Computed values

Compound  Space group  Method  Remark  Highest phonon wavenumber at q = 0 (without LO–TO splitting) [cm⁻¹]
V4InC2As  P-6m2  PET-OMat-S (machine-learned potential)  without LO-TO splitting  647
trigonal Ga₂Ni₃Mn  P3̄m1  DFT (r2SCAN)  without LO-TO splitting  265
trigonal Pd₂LaBaSb₂  P3̄m1  DFT-PBEsol  without LO-TO splitting  191
tetragonal CuIr₂Sc₃  P4/mmm  DFT-PBEsol  without LO-TO splitting  321
TiRh4Al5  P4/mmm  PET-OMAD-S (machine-learned potential)  without LO-TO splitting  385
orthorhombic Cu₅IrZr₆  Cmmm  PET-OMat-S (machine-learned potential)  without LO-TO splitting  200
monoclinic CuCa₂Ge₂  C2/m  DFT-PBEsol  without LO-TO splitting  236
trigonal ordered LaAgSi₀.₅Sn₀.₅  P3m1  DFT-PBEsol  without LO-TO splitting  235
orthorhombic SnZr₂  Pnma  MACE-MPA-0 (machine-learned potential)  without LO-TO splitting  170
Hf2Se3  C2/c  PET-OMat-S (machine-learned potential)  without LO-TO splitting  221
Co2Ge3  C2/c  MACE-MPA-0 (machine-learned potential)  without LO-TO splitting  283
orthorhombic MoMg₃N₃  Cmcm  DFT-PBEsol  without LO-TO splitting  784